Calculated properties

1. Mo5Si3(110) covered by Pr(0001): r2SCAN+rVV10 work of separation W_sep 3.20 J m⁻², shortest nearest-neighbor distance across the interface 2.90 Å, work function difference (Pr minus Mo5Si3) -1.20 eV
2. La2O2S(0001) covered by ZrS3(001): r2SCAN+rVV10 work of separation W_sep 0.41 J m⁻², shortest nearest-neighbor distance across the interface 3.29 Å, interface dipole -0.10 eV
3. Si-terminated La2SiO5(010)/Sb(0001) interface: r2SCAN+rVV10 (remark: this method failed a lab check: a work of adhesion's change between two substrates) work of separation W_sep 0.32 J m⁻², work of adhesion (limited to the metal's work of cohesion) 0.32 J m⁻², wetting angle θ 86 degrees
4. P42/mnm IrO2(101) on Ibam SiSe2(110): r2SCAN+rVV10 (remark: this method failed a lab check: work of separation) work of separation W_sep 0.95 J m⁻²
5. PdSi(111)/Bi(0001) interface: r2SCAN+rVV10 work of separation W_sep 1.01 J m⁻², wetting angle θ 0 degrees, interlayer distance at the interface 1.88 Å
6. Sr3GeO(100) covered by Th(110): r2SCAN+rVV10 (remark: this method failed a lab check: work of separation) work of separation W_sep 1.08 J m⁻²
7. SiC(110) [F-43m] covered by TaRu(101): r2SCAN+rVV10 (remark: this method failed a lab check: work of separation) work of separation W_sep 5.15 J m⁻²
8. BeSiN2(010) covered by MgCu2(110): r2SCAN+rVV10 (remark: this method failed a lab check: work of separation) work of separation W_sep 1.84 J m⁻²
9. Hf5Te4(110) covered by cubic TaN(100): r2SCAN+rVV10 work of separation W_sep 1.42 J m⁻², shortest nearest-neighbor distance across the interface 2.15 Å, work function difference (TaN minus Hf5Te4) -0.50 eV
10. cubic HfO2(111) covered by Mg3Sb2(0001): r2SCAN+rVV10 work of separation W_sep 0.79 J m⁻², shortest nearest-neighbor distance across the interface 1.96 Å, interface dipole 0.38 eV
11. MoO2(010)/RuAl(110) interface: r2SCAN+rVV10 (remark: this method failed its lab check) work of separation W_sep 1.92 J m⁻², work of adhesion (limited to the metal's work of cohesion) 1.92 J m⁻², wetting angle θ 107 degrees
12. Cu3Au(111) covered by CrO2(101): r2SCAN+rVV10 work of separation W_sep 1.83 J m⁻², shortest nearest-neighbor distance across the interface 1.89 Å, work function difference (CrO2 minus Cu3Au) 0.86 eV
13. ZrO2-terminated BaZrO3(001)/Pt(111) interface: r2SCAN+rVV10 (remark: this method failed a lab check: a work of adhesion's change between two substrates) work of separation W_sep 1.43 J m⁻², work of adhesion (limited to the metal's work of cohesion) 1.43 J m⁻², wetting angle θ 109 degrees
14. TaN-terminated Ta2N(10−11)/Au(111) interface: r2SCAN+rVV10 work of separation W_sep 2.46 J m⁻², work of adhesion (limited to the metal's work of cohesion) 2.45 J m⁻², wetting angle θ 0 degrees, interlayer distance at the interface 2.05 Å
15. Ba2ZrS4(110) covered by SrZnF4(112): r2SCAN+rVV10 work of separation W_sep 1.00 J m⁻², shortest nearest-neighbor distance across the interface 2.11 Å, interface dipole -0.36 eV
16. CaTa4O11(11-20) covered by CaAg(001): r2SCAN+rVV10 (remark: this method failed a lab check: work of separation) work of separation W_sep 1.74 J m⁻²